DFT results

crystal, space group, system, functional, result, observed
Ti₅TaAl₂C₄, P3̄m1, -, MACE-MPA-0 (machine-learned potential), lowest Γ-point phonon frequency excluding acoustic modes (imaginary reported as negative) 56.06 1/cm, -
CuAu-ordered GaAlAs₂, P4̄m2, -1.5% biaxial strain in the (100) plane, r2SCAN meta-GGA, "lowest Γ-point phonon frequency excluding acoustic modes (imaginary reported as negative) 87.96 1/cm; direction-averaged lattice contribution to the thermal conductivity at 300 K 46.29 W/m-K; κL (⊥ c, 300 K) 48.36 W/m-K; lattice thermal conductivity κL along c at 300 K 42.15 W/m-K; orientation-averaged phonon thermal conductivity at 300 K for isotopically pure material 47.13 W/m-K", "unstrained Al0.5Ga0.5As (alloy, F-43m): thermal conductivity = 11 W/(m K) (alloy)"
MnS₂, R3̄m, "+3.6% biaxial strain in the (0001) plane, other dimensions held", r2SCAN+rVV10, lowest Γ-point phonon frequency excluding acoustic modes (imaginary reported as negative) 252.0 1/cm, -
KRhSe₂, P3̄m1, -, r2SCAN+D3(BJ)-ATM, lowest Γ-point phonon frequency excluding acoustic modes (imaginary reported as negative) 104.4 1/cm; mean clamped-ion dielectric constant 9.976; orientationally averaged refractive index in the long-wavelength limit 3.159, -
MgHg₃Se₃Te, P3m1, -, r2SCAN meta-GGA, lowest Γ-point phonon frequency excluding acoustic modes (imaginary reported as negative) 16.51 1/cm, -
Ga₂Al₃As₅, Cm, "-2.4% uniaxial strain along [100], other dimensions held", GGA-PBEsol, lowest Γ-point phonon frequency excluding acoustic modes (imaginary reported as negative) 67.65 1/cm, -
CsY₂TlS₄, P6̄m2, -, HSE06 hybrid DFT, lowest Γ-point phonon frequency excluding acoustic modes (imaginary reported as negative) 35.93 1/cm, -
4H-SiC, P6₃mc, at 5 GPa, GGA-PBEsol, "lowest Γ-point phonon frequency excluding acoustic modes (imaginary reported as negative) 188.4 1/cm; direction-averaged lattice contribution to the thermal conductivity at 300 K 485.4 W/m-K; κL (⊥ c, 300 K) 518.4 W/m-K; lattice thermal conductivity κL along c at 300 K 419.6 W/m-K; orientation-averaged phonon thermal conductivity at 300 K for isotopically pure material 553.2 W/m-K", "SiC (4H, P63mc): thermal conductivity = 4.9 W/(cm K) (very high purity, lightly n-type); SiC (4H, P63mc) at ambient pressure: thermal conductivity = 471 W/(m K) (single crystal, in the basal plane, 300 K, semi-insulating), thermal conductivity = 345 W/(m K) (single crystal, along c, 300 K, semi-insulating)"
Cd₂Zn₃S₂Te₃, R3m, at 1 GPa, r2SCAN meta-GGA, lowest Γ-point phonon frequency excluding acoustic modes (imaginary reported as negative) 24.18 1/cm, -
ZrPt₂Ni, P4/mmm, -, SevenNet-l3i5 (machine-learned potential), lowest Γ-point phonon frequency excluding acoustic modes (imaginary reported as negative) 86.84 1/cm, -
w-BN, P63mc, +1.12% shear strain between [1-100] and [11-20], MACE-MPA-0+D3(BJ) (machine-learned potential), lowest Γ-point phonon frequency excluding acoustic modes (imaginary reported as negative) 485.6 1/cm, -
Mg₇HgO₈, Cmmm, -, r2SCAN meta-GGA, lowest Γ-point phonon frequency excluding acoustic modes (imaginary reported as negative) 82.80 1/cm; direction-averaged lattice contribution to the thermal conductivity at 300 K 5.775 W/m-K; orientation-averaged phonon thermal conductivity at 300 K for isotopically pure material 5.866 W/m-K, -